Calculated properties

We ran r²SCAN on a (21-30)-oriented surface of zirconium titanium nitride Zr5TiN6 [P63/mcm, no. 193] and found that its work function φ is 3.04 eV.
When a (001)-oriented surface of C54-titanium disilicide is calculated with r²SCAN, the work function φ is 3.61 eV. In the lab, TiSi2 (Fddd) shows a work function of 3.95 eV.
We ran r²SCAN on a (102)-oriented surface of lithium calcium hydride LiCaH [P4/nmm, no. 129] and found that its work function φ is 2.78 eV.
We ran r²SCAN on a (105)-oriented surface of Ti2PdCu2 intermetallic [Immm, no. 71] and found that its work function φ is 4.06 eV.
When the (10-10) surface of Zr5CuSb3 [P63/mcm] is calculated with r²SCAN, the work function φ is 4.11 eV.
We ran r²SCAN on the (01-12) surface of Ga2Zr5N3 [R-3m] and found that its work function φ is 3.35 eV.
When a (001)-oriented surface of holmium titanium germanide HoTiGe [P4/nmm, no. 129] is calculated with r²SCAN, the work function φ is 2.79 eV.
When the (111) surface of MnTl3 [P42/mnm] is calculated with r²SCAN, the work function φ is 3.68 eV.
We ran r²SCAN on a (111)-oriented surface of vanadium molybdenum boride V3Mo2B6 [Cmmm, no. 65] and found that its work function φ is 4.66 eV.
When a (112)-oriented surface of D022 TaPd3 is calculated with r²SCAN, the work function φ is 4.89 eV.
We ran r²SCAN on a (0001)-oriented surface of hexagonal Mg2Ni [P6222, no. 180] (nonmagnetic calculation) and found that its work function φ is 3.45 eV.
When the (012) surface of MnFeGa2 [Pmmm] is calculated with r²SCAN, the work function φ is 4.60 eV.
We ran r²SCAN on the (118) surface of AgAu7Al2 [I4/mmm] and found that its work function φ is 4.75 eV.
We ran r²SCAN on the (101) surface of Zr2Ir [I4/mcm] and found that its work function φ is 3.75 eV.
When a (10-11)-oriented surface of AlB2-type magnesium diboride [P6/mmm, no. 191] is calculated with r²SCAN, the work function φ is 3.55 eV.
We ran r²SCAN on a (331)-oriented surface of Hf2TcCo intermetallic [Fm-3m, no. 225] and found that its work function φ is 4.10 eV.
We ran r²SCAN on a (111)-oriented surface of niobium boride Nb5B6 [Cmmm, no. 65] and found that its work function φ is 4.19 eV.
We ran r²SCAN on the (10-12) surface of V4GaC3 [P63/mmc] and found that its work function φ is 3.79 eV.
When the (113) surface of ZrMnPt6 [P4/mmm] is calculated with r²SCAN, the work function φ is 4.91 eV.
When a (310)-oriented surface of FePd4 intermetallic [I4/m, no. 87] is calculated with r²SCAN, the work function φ is 4.74 eV.
We ran r²SCAN on a (120)-oriented surface of vanadium nitride V3N2 [Pmn21, no. 31] and found that its work function φ is 3.62 eV.
When a (110)-oriented surface of vanadium tungsten oxide VWO4 [Pbcn, no. 60] is calculated with r²SCAN, the work function φ is 4.79 eV.
We ran r²SCAN on the (116) surface of CaCu2P2 [I4/mmm] and found that its work function φ is 4.02 eV.
When the (11-22) surface of YGa2 [P6/mmm] is calculated with r²SCAN, the work function φ is 4.02 eV.
When the (102) surface of DyThNi4 [Pmmm] is calculated with r²SCAN, the work function φ is 3.50 eV.
When a (100)-oriented surface of titanium cobalt arsenide Ti10CoAs5 [I422, no. 97] is calculated with r²SCAN, the work function φ is 3.97 eV.
When a (0001)-oriented surface of Tc3Co intermetallic [P63/mmc, no. 194] is calculated with r²SCAN, the work function φ is 4.96 eV.
We ran r²SCAN on a (110)-oriented surface of ruthenium zinc silicide Ru5ZnSi4 [P4/mmm, no. 123] and found that its work function φ is 4.85 eV.
When a (110)-oriented surface of niobium copper silicide NbCuSi [P4/nmm, no. 129] is calculated with r²SCAN, the work function φ is 4.48 eV.
We ran r²SCAN on a (210)-oriented surface of titanium copper silicide TiCuSi [Pnma, no. 62] and found that its work function φ is 4.58 eV.
When the (113) surface of Pt5InSi [P4/mmm] is calculated with r²SCAN, the work function φ is 5.02 eV.
When a (131)-oriented surface of zirconium tantalum carbide ZrTa2C2 [C2/c, no. 15] is calculated with r²SCAN, the work function φ is 3.71 eV.